DFT results

| formula | space group | system | functional | remark | result | measured |
|---|---|---|---|---|---|---|
| chalcopyrite AgGaSe$_{2}$ | I$\bar{4}$2d, #122 | mercury at the silver position, dopant: Hg, 25% | DFT-r2SCAN | - | calculated largest spacing between adjacent energy levels near the Fermi level 0.335 eV; calculated energy of the lowest unoccupied state relative to the highest occupied state 0.000 eV | undoped AgGaSe2 (chalcopyrite, I-42d): band gap 1.74 eV (direct) |
| Cd3HgTe4 | I-42m | Bi substituting for Te, 1 in 16 | DFT-r2SCAN | - | substitution energy E$_{sub}$ 1.8 eV | - |
| KOsOCl$_{4}$ | C2/m, #12 | - | HSE06+D3(BJ) | doubtful | maximum site-projected spin moment 0.473 Bohr magnetons | - |
| (100)-oriented In$_{4}$GaAs$_{4}$Sb surface | Imm2, #44 | film thickness 8.6 Å | r²SCAN+D3(BJ) | - | E$_{vac}$ − E$_{VBM}$ 4.9 eV | - |
| MgZr$_{3}$Ir$_{2}$NiAlGa | Pm, #6 | - | DFT-PBEsol | - | E$_{form}$ -0.7 eV per atom | - |
| Ti$_{12}$FeCo$_{3}$ | C2/m, #12 | - | DFT-r2SCAN | - | average bond length from Fe to its 8 closest atoms 2.574 angstrom; average bond length from Co to its 8 closest atoms 2.595 angstrom | - |
| Co$_{4}$B$_{6}$O$_{13}$ | I$\bar{4}$3m, #217 | nitrogen at the oxygen position (4-fold site), 1/26 substitution | r²SCAN+rVV10 | not the ground state; doubtful: the run may have ended in a false, metastable or unconverged electronic or spin state | M$_{tot}$ per cell 25 Bohr magnetons; maximum site-projected spin moment 2.644 Bohr magnetons | - |
| orthorhombic LaGaO$_{3}$ | Pnma, #62 | yttrium at the lanthanum position, dopant: Y, 12.5% | DFT-HSE06 | - | unit-cell edge length a 5.514 angstrom; unit-cell parameter b 7.760 angstrom; unit-cell edge length c 5.477 angstrom; average nearest-neighbor distance at the 8-coordinate dopant site 2.474 angstrom; volume change per atom -0.657 % | - |
| Hg2Ge2P3As | C2 | - | DFT-r2SCAN | - | K$_{0}$ 71 GPa | - |
| (100)-oriented MoRu$_{6}$ surface | C2/m, #12 | film thickness 8.4 Å | optB88-vdW | doubtful: it includes the strain energy of another functional's geometry | surface energy σ 3.1 J/m² | - |
| Nb$_{2}$Ti$_{3}$C$_{5}$ | C2/m, #12 | - | PET-OMAD-S (machine-learned potential) | - | V/N 10 Å3/atom | - |
| CrPt$_{2}$Al$_{4}$ | C2/m, #12 | - | rev-vdW-DF2 | - | electronic density of states near the Fermi level (within about 0.4 eV) 0.250 states/eV per atom; maximum site-projected spin moment 2.828 Bohr magnetons | - |
| NbMoSe4 | C2/m | - | mBEEF | - | electronic density of states near the Fermi level (within about 0.4 eV) 0.503 states/eV per atom | - |
| Hf2ZrTiSe8 | C2/m | - | HSE06+D3 | - | V/N 26 Å3/atom | - |
| AgInSe$_{2}$ | R$\bar{3}$m, #166 | tin at the indium position, 1/7 substitution | DFT-r2SCAN | - | unit-cell edge length a 3.969 angstrom; unit-cell edge length c 19.88 angstrom; average nearest-neighbor distance at the 6-coordinate dopant site 2.794 angstrom; volume change per atom 0.123 % | - |
| Pd$_{6}$SnSb$_{2}$ | P$\bar{6}$2m, #189 | - | MS-PBEl | - | electronic density of states near the Fermi level (within about 0.2 eV) 0.368 states/eV per atom | - |